DFT results

At the PBEsol level, a single Al adatom on Rh(111) under 1.5% of biaxial tension shows a shortest adatom–Rh bond length at the global-minimum site of 2.39 Å, a height above the topmost atom of the clean surface at the most stable adsorption site of 1.75 Å, a Bader charge at the preferred adsorption site of 1.25 e, an absolute value of the Hirshfeld-projected spin moment on the adatom, most stable site of 0.00 μB and an E_hcp − E_fcc of -0.118 eV.